Simulation summary

Formula  Space group  Case  Theory  Remark  Prefactor of the net-transport (not tracer) diffusivity of whole formula units (along c) [cm²/s]
CuAl  C2/m, no. 12  at stoichiometry, unit cell with monoclinic angle β = 125°  r²SCAN + transition-state theory with r²SCAN vibrations  this method missed its lab check on diffusion in compounds; leaves out a mechanism that could be faster; a lower path may exist  0.4